First-principles data

r2SCAN gives Mg3SnZn2 (space group P4/mmm, no. 123) a lattice constant a of 3.282 Å, a lattice constant c of 10.85 Å, a density of 4.579 g/cm³, a mean distance to the nearest neighbour of 2.882 Å and a shortest distance between two atoms of 2.798 Å.
HSE06 predicts that a Ti substitutional on Sn in Cd2Se4Sn (space group I-4, no. 82) (1-in-5 replacement) has a lattice constant a of 5.860 Å, a lattice constant c of 11.88 Å, a mean distance from the doped site to its 4 nearest neighbours of 2.395 Å and a change in volume per atom of -0.567 %.